Relaxed structures from a DFT study of Ca on Y's site next to Si on Y's site in Y2O3 (Ia-3)

They can include metastable forms, forms that only their symmetry keeps from distorting, and reference structures, such as a clean host or a free molecule. Many lattices were held, and may come from another functional. Learned potentials proposed many of the starting structures, and made any amorphous part.

A supercell with the defect (1 Ca, 48 O, 1 Si and 30 Y atoms), relaxed in r2SCAN:
80
Lattice="0 10.6089 0 0 0 -10.6089 -10.6089 0 0" pbc="T T T"
O -6.795 1.386 -9.559
O -3.797 3.925 -9.559
O -9.106 6.68 -9.555
O -1.501 9.224 -9.551
O -1.067 1.506 -9.262
O -9.536 3.804 -9.264
O -4.268 6.79 -9.256
O -3.934 1.057 -9.199
O -6.662 4.249 -9.196
O -6.327 9.135 -9.239
O -1.375 6.349 -9.12
O -9.22 9.563 -9.103
Y -5.3 2.65 -8.31
Y -10.603 7.961 -8.289
Y -2.304 0.011 -7.963
Y -8.292 5.294 -7.965
Y -7.607 0.005 -7.928
Y -2.988 5.305 -7.933
Y -10.597 2.645 -7.63
Y -5.3 7.97 -7.603
O -9.206 1.054 -6.795
O -1.385 4.254 -6.798
O -6.661 6.338 -6.82
O -3.936 9.589 -6.803
O -9.566 6.776 -6.682
O -1.046 9.126 -6.678
O -6.329 1.505 -6.648
O -4.266 3.807 -6.642
O -1.446 1.4 -6.407
O -9.15 3.91 -6.397
O -3.817 6.678 -6.338
O -6.774 9.246 -6.327
Y -10.568 0.019 -5.289
Y -5.221 0.061 -5.282
Y -7.922 2.398 -5.277
Y -2.668 2.904 -5.302
Y -5.387 5.275 -5.305
Y -0.015 5.285 -5.306
Y -7.963 7.625 -5.3
Y -2.651 8.306 -5.299
O -3.505 1.111 -4.485
O -7.072 4.208 -4.488
O -9.125 9.22 -4.307
O -1.547 6.638 -4.249
O -9.504 1.557 -3.944
O -1.139 3.794 -3.913
O -6.326 6.829 -3.926
O -4.284 9.097 -3.922
O -9.256 6.36 -3.806
O -1.361 9.537 -3.801
O -6.235 1.637 -3.555
O -4.268 3.745 -3.489
Y -10.592 7.972 -2.994
Si -5.276 2.671 -2.661
Y -7.633 5.317 -2.718
Y -2.966 10.6 -2.713
Ca -8.283 0.023 -2.608
Y -2.314 5.275 -2.605
Y -10.587 2.629 -2.314
Y -5.312 7.966 -2.307
O -4.371 1.703 -1.611
O -6.205 3.623 -1.617
O -1.417 1.056 -1.503
O -9.19 4.253 -1.507
O -3.926 6.34 -1.522
O -6.659 9.531 -1.484
O -1.073 6.753 -1.396
O -9.597 9.07 -1.341
O -9.183 1.409 -0.974
O -1.465 3.93 -1.031
O -6.793 6.618 -1.034
O -3.802 9.282 -1.036
Y -2.633 2.325 -0.02
Y -7.971 2.965 -0.032
Y -10.583 5.311 -0.001
Y -5.264 5.31 -0.014
Y -2.643 7.628 -0.001
Y -7.96 8.297 -0.014
Y -10.605 10.597 -0.013
Y -5.356 10.597 -0.026

A supercell with the defect (1 Ca, 48 O, 1 Si and 30 Y atoms), relaxed in HSE06:
80
Lattice="0 10.6089 0 0 0 -10.6089 -10.6089 0 0" pbc="T T T"
Y -10.583 5.31 -10.607
Y -2.642 7.625 -10.608
O -6.792 1.384 -9.558
O -3.799 3.925 -9.558
O -9.11 6.678 -9.553
O -1.498 9.224 -9.55
O -1.068 1.503 -9.261
O -9.536 3.805 -9.262
O -4.265 6.787 -9.255
O -3.932 1.059 -9.204
O -6.664 4.247 -9.202
O -6.331 9.137 -9.236
O -1.377 6.351 -9.12
O -9.221 9.559 -9.103
Y -5.3 2.649 -8.318
Y -10.604 7.961 -8.291
Y -2.298 0.01 -7.964
Y -8.3 5.294 -7.966
Y -7.606 0.006 -7.925
Y -2.992 5.304 -7.931
Y -10.6 2.646 -7.626
Y -5.301 7.97 -7.6
O -9.207 1.055 -6.795
O -1.388 4.254 -6.794
O -6.667 6.342 -6.823
O -3.932 9.584 -6.807
O -9.566 6.773 -6.683
O -1.049 9.129 -6.679
O -6.334 1.506 -6.649
O -4.264 3.806 -6.643
O -1.439 1.402 -6.41
O -9.161 3.91 -6.401
O -3.824 6.678 -6.34
O -6.769 9.246 -6.329
Y -10.568 0.019 -5.29
Y -5.206 0.063 -5.292
Y -7.928 2.403 -5.281
Y -2.664 2.903 -5.302
Y -5.402 5.275 -5.315
Y -0.018 5.287 -5.307
Y -7.967 7.626 -5.301
Y -2.651 8.306 -5.3
O -3.492 1.103 -4.494
O -7.084 4.215 -4.496
O -9.134 9.216 -4.31
O -1.545 6.642 -4.246
O -9.506 1.56 -3.947
O -1.139 3.801 -3.912
O -6.33 6.829 -3.929
O -4.28 9.099 -3.925
O -9.256 6.363 -3.807
O -1.362 9.535 -3.802
O -6.227 1.637 -3.556
O -4.266 3.739 -3.488
Y -10.591 7.973 -2.996
Si -5.272 2.67 -2.661
Y -7.632 5.318 -2.724
Y -2.966 10.6 -2.719
Ca -8.286 0.02 -2.603
Y -2.302 5.281 -2.597
Y -10.587 2.629 -2.31
Y -5.31 7.966 -2.307
O -4.367 1.703 -1.612
O -6.201 3.622 -1.618
O -1.418 1.056 -1.502
O -9.185 4.252 -1.504
O -3.921 6.344 -1.519
O -6.656 9.524 -1.473
O -1.071 6.75 -1.392
O -9.595 9.065 -1.337
O -9.193 1.413 -0.972
O -1.458 3.929 -1.03
O -6.786 6.62 -1.038
O -3.804 9.278 -1.04
Y -2.63 2.323 -0.018
Y -7.975 2.965 -0.029
Y -5.261 5.314 -0.013
Y -7.96 8.296 -0.012
Y -10.605 10.596 -0.012
Y -5.356 10.589 -0.02

A supercell with the defect (1 Ca, 48 O, 1 Si and 30 Y atoms), relaxed in PBEsol:
80
Lattice="0 10.6089 0 0 0 -10.6089 -10.6089 0 0" pbc="T T T"
Y -10.584 5.309 -10.607
Y -2.643 7.622 -10.607
O -6.788 1.385 -9.556
O -3.803 3.923 -9.556
O -9.115 6.679 -9.553
O -1.494 9.222 -9.55
O -1.069 1.501 -9.261
O -9.535 3.808 -9.261
O -4.267 6.782 -9.252
O -3.931 1.059 -9.203
O -6.665 4.246 -9.198
O -6.33 9.14 -9.235
O -1.379 6.352 -9.125
O -9.218 9.558 -9.109
Y -5.3 2.649 -8.318
Y -10.604 7.961 -8.295
Y -2.296 0.011 -7.964
Y -8.301 5.294 -7.966
Y -7.602 0.006 -7.926
Y -2.996 5.303 -7.931
Y -10.599 2.646 -7.624
Y -5.301 7.971 -7.595
O -9.207 1.058 -6.792
O -1.387 4.253 -6.792
O -6.668 6.341 -6.814
O -3.931 9.586 -6.799
O -6.335 1.499 -6.653
O -9.565 6.77 -6.685
O -1.049 9.134 -6.682
O -4.263 3.812 -6.645
O -1.445 1.403 -6.411
O -9.156 3.91 -6.4
O -3.826 6.682 -6.342
O -6.767 9.243 -6.331
Y -10.569 0.019 -5.291
Y -5.209 0.062 -5.289
Y -7.925 2.394 -5.28
Y -2.666 2.912 -5.301
Y -5.397 5.278 -5.313
Y -0.016 5.286 -5.307
Y -7.967 7.621 -5.301
Y -2.65 8.31 -5.301
O -3.502 1.114 -4.482
O -7.075 4.207 -4.488
O -9.14 9.212 -4.311
O -1.536 6.645 -4.245
O -9.503 1.551 -3.945
O -1.139 3.804 -3.912
O -6.331 6.827 -3.926
O -4.278 9.102 -3.922
O -9.253 6.363 -3.813
O -1.364 9.535 -3.81
O -6.239 1.632 -3.577
O -4.257 3.754 -3.503
Y -10.592 7.972 -3.003
Si -5.274 2.672 -2.673
Y -7.63 5.319 -2.721
Y -2.967 10.599 -2.716
Ca -8.294 0.013 -2.602
Y -2.301 5.283 -2.598
Y -10.587 2.63 -2.309
Y -5.31 7.965 -2.301
O -4.364 1.695 -1.612
O -6.212 3.629 -1.617
O -1.415 1.057 -1.497
O -9.189 4.252 -1.5
O -3.92 6.345 -1.51
O -6.662 9.521 -1.471
O -1.073 6.75 -1.394
O -9.594 9.073 -1.343
O -9.189 1.413 -0.974
O -1.458 3.928 -1.032
O -6.784 6.62 -1.036
O -3.809 9.278 -1.038
Y -2.63 2.32 -0.018
Y -7.974 2.969 -0.028
Y -5.262 5.312 -0.011
Y -7.96 8.298 -0.012
Y -10.604 10.597 -0.012
Y -5.356 10.59 -0.02

A supercell with the defect (1 Ca, 48 O, 1 Si and 30 Y atoms), relaxed in RPBE:
80
Lattice="0 10.6089 0 0 0 -10.6089 -10.6089 0 0" pbc="T T T"
O -6.799 1.383 -9.56
O -3.791 3.927 -9.562
O -9.101 6.677 -9.56
O -1.504 9.226 -9.557
O -1.06 1.512 -9.267
O -9.541 3.798 -9.268
O -4.273 6.796 -9.257
O -3.934 1.053 -9.19
O -6.66 4.252 -9.183
O -6.322 9.128 -9.241
O -1.374 6.345 -9.114
O -9.221 9.566 -9.097
Y -5.299 2.649 -8.308
Y -10.603 7.961 -8.289
Y -2.304 0.01 -7.965
Y -8.292 5.294 -7.966
Y -7.606 0.004 -7.927
Y -2.989 5.305 -7.932
Y -10.599 2.646 -7.633
Y -5.3 7.969 -7.6
O -9.211 1.05 -6.804
O -1.382 4.26 -6.805
O -6.658 6.332 -6.824
O -3.939 9.595 -6.809
O -9.57 6.783 -6.678
O -1.042 9.121 -6.676
O -6.328 1.511 -6.644
O -4.268 3.799 -6.638
O -1.453 1.4 -6.408
O -9.147 3.912 -6.398
O -3.813 6.676 -6.332
O -6.779 9.248 -6.32
Y -10.566 0.019 -5.29
Y -5.222 0.06 -5.279
Y -7.925 2.399 -5.282
Y -2.667 2.904 -5.303
Y -5.385 5.274 -5.302
Y -0.017 5.286 -5.306
Y -7.964 7.626 -5.299
Y -2.651 8.305 -5.3
O -3.505 1.113 -4.481
O -7.073 4.206 -4.486
O -1.557 6.633 -4.255
O -9.115 9.228 -4.312
O -9.508 1.566 -3.951
O -1.135 3.789 -3.916
O -6.321 6.836 -3.928
O -4.287 9.09 -3.925
O -9.259 6.357 -3.798
O -1.358 9.54 -3.796
O -6.249 1.615 -3.547
O -4.263 3.759 -3.486
Y -10.589 7.974 -2.993
Si -5.278 2.668 -2.661
Y -7.634 5.318 -2.716
Y -2.964 10.599 -2.711
Ca -8.264 0.032 -2.619
Y -2.318 5.274 -2.607
Y -10.586 2.629 -2.316
Y -5.31 7.965 -2.305
O -4.366 1.699 -1.599
O -6.214 3.621 -1.604
O -1.409 1.051 -1.51
O -9.195 4.258 -1.513
O -3.93 6.335 -1.529
O -6.655 9.534 -1.491
O -1.072 6.761 -1.397
O -9.596 9.062 -1.341
O -9.17 1.405 -0.975
O -1.472 3.933 -1.027
O -6.799 6.615 -1.026
O -3.793 9.284 -1.029
Y -2.631 2.324 -0.018
Y -7.971 2.965 -0.031
Y -10.585 5.312 -0.002
Y -5.264 5.311 -0.01
Y -2.643 7.628 -0.001
Y -7.958 8.296 -0.015
Y -10.6 10.596 -0.016
Y -5.355 10.595 -0.023
